Computed values

formula; case; theory; remark; total electron impact ionisation cross-section at 100 eV [Å²]; total electron impact ionisation cross-section at 200 eV [Å²]; total electron impact ionisation cross-section at 500 eV [Å²]; total electron impact ionisation cross-section at 1000 eV [Å²]
gaseous SiH(OEt)3; name: triethoxysilane; binary-encounter-Bethe (BEB) theory on Hartree-Fock orbitals with an ωB97M-V threshold; not checked against measurements; 22.7; 18.5; 11.1; 6.78
gaseous NCO; name: the neutral radical of the isocyanato ligand; binary-encounter-Bethe (BEB) theory on Hartree-Fock orbitals with an ωB97M-V threshold; not checked against measurements; 3.90; 3.40; 2.14; 1.34